{"formula": "Pu3Ce4O12", "sg": "P-1", "xc": "HSE06 hybrid DFT", "computed energy gap [eV]": 0.60}
{"formula": "PtIrSc2", "sg": "P4/mmm", "xc": "r2SCAN meta-GGA", "unscreened Drude plasma energy [eV]": 6.48, "unscreened plasma energy (minimum over polarisation directions) [eV]": 5.31, "position of the lowest plasmon resonance [eV]": 12.16, "negative of the ratio of the real to the imaginary part of the permittivity at 633 nm": 0.73, "opaque-surface solar absorptance α_sol [%]": 36, "light transmittance τ_v of a 10 nm layer [%]": 48}
{"formula": "Tb2Al", "sg": "Pnma", "xc": "r2SCAN meta-GGA", "reflectivity at 450 nm [%]": 48, "reflectivity at 550 nm [%]": 53, "reflectivity at 633 nm [%]": 53, "reflectivity at 650 nm [%]": 53}
{"formula": "NiK4As2", "sg": "R-3m", "xc": "r2SCAN+rVV10", "E_above_hull [meV/atom]": 33, "cohesion energy [eV/atom]": 2.53, "mass density [g/cm^3]": 2.52}
{"formula": "RbAgSeCl6", "sg": "P312", "xc": "r2SCAN+rVV10", "conduction-band density-of-states effective mass [m0]": 6.4, "N_C (300 K) [cm^-3]": 4.1e+20, "energy separation between the two lowest conduction bands [eV]": 0.06, "m_h [m0]": 14, "DOS effective mass m*_DOS (holes) [m0]": 15, "300 K effective density of valence-band states N_V [cm^-3]": 1.5e+21}
{"formula": "Ir5Zr4Mg", "sg": "P4/mmm", "xc": "r2SCAN meta-GGA", "ρ × λ (worst axis) [×10⁻¹⁶ Ω m²]": 93.6}
{"formula": "IrNaRbBr6", "sg": "P312", "xc": "r2SCAN+rVV10", "E_above_hull [meV/atom]": 104, "cohesion energy [eV/atom]": 2.99, "mass density [g/cm^3]": 4.19, "formation energy E_f calculated with spin–orbit coupling (SOC) [eV/atom]": -0.959}
{"formula": "CuAs2O6", "sg": "P42/mnm", "xc": "r2SCAN meta-GGA", "Cu atomic magnetic moment μ(Cu) [Bohr magnetons]": 0.73}